Simulation summary

HfSn2S6, sheet, +4.8% biaxial strain in its plane by r2SCAN -> mean distance to the nearest neighbour 2.601 Å, height between the outermost atoms 2.789 Å, shortest distance from Sn to its first shell of neighbours 2.609 Å, longest distance from Sn to its first shell of neighbours 2.642 Å
Nb2Pt3S4Se6 (space group P3m1), on the lattice of V2Pt3S4Se6 by rev-vdW-DF2 -> mean distance to the nearest neighbour 2.503 Å, mean distance from the Nb site to its 6 nearest neighbours 2.551 Å
Hg2TeS (space group P1), +3.6% uniaxial strain along [100], other dimensions held by PBEsol -> mean distance to the nearest neighbour 2.534 Å, shortest distance from Hg to its first shell of neighbours 2.414 Å, longest distance from Hg to its first shell of neighbours 3.204 Å
Mg3Cu2Cd2P4 (space group P-3m1, No. 164), on the lattice of Mg3Cu2Zn2P4 by r2SCAN -> mean distance to the nearest neighbour 2.475 Å, mean distance from the Cd site to its 7 nearest neighbours 2.738 Å
Li2MgY3S6 (space group C2/m, No. 12), +1.5% shear strain between [001] and [010] by r2SCAN -> mean distance to the nearest neighbour 2.669 Å, shortest distance from S to its first shell of neighbours 2.628 Å, longest distance from S to its first shell of neighbours 2.770 Å
Zr8Ir5RhPd2 (space group Cm, No. 8), on the lattice of Zr8Ir5RhCo2 by PBEsol -> mean distance to the nearest neighbour 2.635 Å, mean distance from the Pd site to its 11 nearest neighbours 2.851 Å
Lu2VNiO6 (space group R-3), on the lattice of La2VNiO6 by r2SCAN -> mean distance to the nearest neighbour 2.025 Å, mean distance from the Lu site to its 3 nearest neighbours 2.213 Å
AgCu5 (space group R32), on the lattice of RhCu5 by r2SCAN -> mean distance to the nearest neighbour 2.530 Å, mean distance from the Ag site to its 12 nearest neighbours 2.573 Å
Mg3Pd4Cd2 (space group P-3m1, No. 164), on the lattice of Mg3Pd4In2 by r2SCAN -> mean distance to the nearest neighbour 2.736 Å, mean distance from the Cd site to its 14 nearest neighbours 2.982 Å
Pb4Sn2Se5Te (space group P3m1, No. 156), +2.4% shear strain between [1-100] and [11-20] by PBEsol -> mean distance to the nearest neighbour 3.005 Å, shortest distance from Sn to its first shell of neighbours 2.957 Å, longest distance from Sn to its first shell of neighbours 3.052 Å
BaVCl6 (space group R-3), spins 120° spiral by PBEsol -> mean distance to the nearest neighbour 2.409 Å
Y4V3GaO12 (space group P-1), on the lattice of Y4Al3GaO12 by r2SCAN -> mean distance to the nearest neighbour 1.990 Å, mean distance from the V site to its 6 nearest neighbours 1.962 Å
Ga5As2Bi3 (space group I-4m2), on the lattice of Ga5As2Sb3 by r2SCAN -> mean distance to the nearest neighbour 2.560 Å, mean distance from the Bi site to its 4 nearest neighbours 2.649 Å
V2OF5 (space group C2, No. 5), -3.6% biaxial strain in the (001) plane, other dimensions held by r2SCAN -> mean distance to the nearest neighbour 1.860 Å
TaTiMoPd (space group P4mm, No. 99), +1.5% shear strain between [100] and [001] by r2SCAN -> mean distance to the nearest neighbour 2.722 Å, shortest distance from Mo to its first shell of neighbours 2.706 Å, longest distance from Mo to its first shell of neighbours 3.224 Å
La5Cd2Sn (space group I4/mcm, No. 140), -3.6% biaxial strain in the (001) plane, other dimensions held by r2SCAN -> mean distance to the nearest neighbour 3.164 Å, shortest distance from La to its first shell of neighbours 3.140 Å, longest distance from La to its first shell of neighbours 3.391 Å